With HSE06 ΔSCF on r²SCAN+rVV10 geometries, we obtain for an F atom (in F4W; bonded to W, and to Hf of the surface; F-W 2.02 Å, F-surface Hf 2.17 Å) of the adsorbed product of the step WF5* → WF4* + F* (earlier: WF6 dissociates at its bond to F) on clean monoclinic HfO$_{2}$($\bar{1}$11) surface (coverage 0.76 × 10¹⁴ cm⁻²) (remark: not checked against measurements; the product may have lower forms) an E$_{B}$(F 1s) − E$_{B}$(F 1s, F bonded to W in WF$_{6}$ gas) of -2.59 eV. Calculations on an F atom (bonded to Xe) of intact adsorbed XeF2 on bare (10$\bar{1}$0) face of GaN (coverage 1.01 × 10¹⁴ cm⁻²) with r²SCAN ΔSCF on r²SCAN+rVV10 geometries (remark: not checked against measurements; at best metastable, as a reacted form is lower; less sure, as electrons probably drifted into a level that the hole pulls down) yield an E$_{B}$(F 1s) − E$_{B}$(F 1s, F bonded to Xe in XeF$_{2}$ gas) of -3.01 eV and a F 1s BE shift due to final-state effects, referenced to F bound to Xe in XeF$_{2}$ vapor of -3.69 eV. Calculations on an F atom (in F5W; bonded to W; F-W 1.88 Å; one of 4 alike) of the adsorbed product of the step S-H* + WF6 → S-WF5* + HF on Ge(100)-(2×1) with one SH and one H coadsorbed on each dimer in a non-alternating arrangement along the row (coverage 0.78 × 10¹⁴ cm⁻²) with HSE06 ΔSCF on r²SCAN+rVV10 geometries (remark: not checked against measurements; the product may have lower forms; less sure, as electrons probably drifted into a level that the hole pulls down) yield an E$_{B}$(F 1s) − E$_{B}$(F 1s, F bonded to W in WF$_{6}$ gas) of -3.33 eV. Calculations on Zr on In's site next to interstitial F in bixbyite In2O3 (space group Ia-3) (charge 0, on the In site with 6 O at 2.13 to 2.23 Å, atom: F with 1 Zr at 2.12 Å, 3 In at 2.21 to 2.73 Å and 6 O at 2.36 to 2.68 Å, part of the defect) with r²SCAN ΔSCF (remark: such values missed their lab check, which had only other elements) yield a F 1s XPS chemical shift vs. F on the O site (q = +1) of -1.26 eV, an initial-state term of ΔE$_{B}$(F 1s) (reference: F on the O site, defect charge +1) of -1.46 eV and a final-state component of the F 1s CLS (vs. F_O with q = +1) of 0.20 eV. Calculations on an F atom (in C4F5; bonded to C; F-C 1.37 Å) of reacted hexafluorobutadiene (split into C4F5 (on Mg and O) and F (on Mg)) on bare MgO(100) (coverage 0.71 per nm²) with PBEsol ΔSCF on r²SCAN+rVV10 geometries (remark: not checked against measurements; other products may be lower) yield a ΔE$_{B}$(F 1s) relative to gas-phase C$_{4}$F$_{6}$, F bonded to C at 1.31 Å of -3.55 eV. With HSE06 ΔSCF on r²SCAN+rVV10 geometries, we obtain for an F atom (bonded to S; F-S 1.54 Å) of intact adsorbed SF4 on clean (0001) face of Al$_{2}$O$_{3}$ in the alpha phase (coverage 0.73 × 10¹⁴ cm⁻²) (remark: not checked against measurements; partly dissociated, with a bond stretched by over 18%; at best metastable, as a reacted form is lower; less sure, as electrons probably drifted into a level that the hole pulls down) a F 1s BE relative to that of F bound to S in SF$_{4}$ vapor (1.56 Å from the adjacent heavy atom) of -1.09 eV. With PBEsol ΔSCF on r²SCAN+rVV10 geometries, we obtain for an F atom (in C4F6; bonded to C; F-C 1.38 Å; one of 3 alike) of reacted hexafluorobutadiene (turned into C5H3F6 (with CH3 from the slab, on Si)) on α-cristobalite SiO2(101) with 2.4 OSiMe3 and 2.4 OH per nm² (coverage 0.61 per nm²) (remark: not checked against measurements; one of several forms of this termination; other products may be lower) a F 1s BE shift from the 6-atom average of F bonded to C in gas-phase C$_{4}$F$_{6}$ of -2.78 eV.